Q: What does the RPA on the spins' coupling (on r2SCAN+U's orbitals) give for Mo2CrInO6 (space group R3)?
A: The RPA energy difference ΔE = E(AFM) − E(FM) is -182 meV per magnetic atom.

Task: estimate the r²SCAN result for Ba2SiSb6 (space group C2/m).
Answer: calculated density 5.37 g/cm^3, ΔE vs. competing phases 94 meV per atom, cohesive energy 3.19 eV atom⁻¹ and DOS at E_F 0.09 per eV per atom

Task: estimate the r²SCAN result for Bi2InCdSr (space group R-3m).
Answer: compression modulus 35 GPa

Task: estimate the r²SCAN result for FeCoPd2Pt2 (space group Amm2).
Answer: self-consistent r2SCAN anisotropy field 6.0 T, magnetic hardness parameter κ (self-consistent r2SCAN) 1.80, theoretical limit of the maximum energy product (self-consistent r2SCAN) 170 kJ/m³ and magnetization μ_0M (r2SCAN) 0.92 T

Task: estimate the r²SCAN result for the (301) surface of Cs2PbZnO4 (space group I-4) (remark: may be polar).
Answer: γ_surf 0.60 J/m^2

Q: What does the RPA on formation and cohesion (on r2SCAN's orbitals) give for GaLa2P (space group Cmcm)?
A: The RPA formation energy is -1.14 eV atom⁻¹.

Q: What does G0W0@r2SCAN give for GaAlS3 (space group Cc)?
A: The computed smallest vertical QP gap minus fundamental QP gap (G₀W₀ without e–h interaction) is 0.02 eV.

Task: estimate the r²SCAN result for Ag2Sr2O3 (space group Fdd2).
Answer: computed minimum direct band gap 2.54 eV

Task: estimate the r2SCAN+rVV10 result for ZrRhCoTe6 (space group Pm).
Answer: volume 25.4 Å³ per atom

Q: What does r2SCAN+U give for CuLaO3 (space group Pnma)?
A: The magnetization M is 0.00 μB/atom.

Q: What does r²SCAN give for Ti2K4NH2OF15 (space group P1)?
A: The magnetization M is 0.00 μB/atom.

Task: estimate the r²SCAN result for the (112) surface of VMnC (space group P21212).
Answer: γ_surf 2.47 J/m^2

Q: What does r²SCAN give for SrN2 (space group I4/mmm)?
A: The volume is 15.4 Å³ per atom.

Task: estimate the r2SCAN+rVV10 result for the (102) surface of CdGa2SnAs4 (space group I-42m).
Answer: ionization energy 5.13 eV

Task: estimate the HSEsol result for Cd2HgTe3 (space group Imm2).
Answer: computed minimum direct band gap 0.96 eV, calculated density 6.59 g/cm^3 and ΔE vs. competing phases 3 meV per atom

Task: estimate the r²SCAN result for Mg3MnNi3Rh (space group R-3m).
Answer: compression modulus 116 GPa

Task: estimate the r²SCAN result for GaIn2Hf3 (space group P-1).
Answer: volume 20.9 Å³ per atom

Q: What does r²SCAN give for the (010) facet of FeMn (space group Imma)?
A: The vacuum work function is 4.22 eV.

Task: estimate the r²SCAN result for TiHfSrBaO6 (space group F-43m).
Answer: calculated density 6.86 g/cm^3, ΔE vs. competing phases 31 meV per atom and cohesive energy 6.72 eV atom⁻¹

Task: estimate the r2SCAN+rVV10 result for GaHg5P2O (space group Pna21).
Answer: calculated density 9.56 g/cm^3, ΔE vs. competing phases 90 meV per atom, cohesive energy 2.24 eV atom⁻¹ and DOS at E_F 0.04 per eV per atom

Task: estimate the r2SCAN+U result for FeO2 (space group I-42d).
Answer: elastic shear modulus 18 GPa and modulus of elasticity in tension 42 GPa

Task: estimate the r²SCAN result for Li3ScNi2 (space group Pm).
Answer: volume 16.9 Å³ per atom

Q: What does r²SCAN give for the (111) facet of SnFeMn (space group Pnma)?
A: The γ_surf is 0.96 J/m^2.

Q: What does r²SCAN give for Ga3Ge2 (space group Cmce)?
A: The magnetization M is 0.00 μB/atom.

When GaP (F-43m) is measured, the band gap is 2.26 eV (cubic, 300 K).
Task: estimate the DD-RSH-CAM with spin-orbit coupling result for GaP.
Answer: computed VBM–CBM gap 2.29 eV

Q: What does r2SCANh give for K2HgSn (space group P63/mmc)?
A: The formation energy from the elements is -0.29 eV atom⁻¹.

Task: estimate the r2SCAN+rVV10 result for WTaS5 (space group Pc) (NSP calculation).
Answer: calculated density 6.47 g/cm^3 and cohesive energy 5.45 eV atom⁻¹

Q: What does r²SCAN give for Ga2MgSiAs4 (space group I-42m)?
A: The compression modulus is 69 GPa.

Task: estimate the r²SCAN result for CuAl3O5 (space group P21/c).
Answer: volume 9.5 Å³ per atom

Q: What does r²SCAN give for GaYSrTe4 (space group Pnma)?
A: The volume is 36.5 Å³ per atom.

Q: What does r2SCAN+rVV10 give for HfAl2Se5 (space group P21/m)?
A: The calculated density is 5.43 g/cm^3, the ΔE vs. competing phases is 24 meV per atom and the cohesive energy is 4.64 eV atom⁻¹.

In the lab, Cr2CuO4 (I41/amd) shows a density of 5.4 g/cm³ (tetragonal, 298 K).
Q: What does r2SCAN+U give for tetragonal spinel Cr2CuO4?
A: The calculated density is 5.40 g/cm^3 and the ΔE vs. competing phases is 15 meV per atom.